Simulation summary

According to r²SCAN, Ir₂Nb in Fd3̄m has a cell volume per atom of 15.9 Å³/atom. According to MACE-MPA-0 (machine-learned potential), Pt₃Fe₃V₂ in Pmmm has a compression modulus of 206 GPa.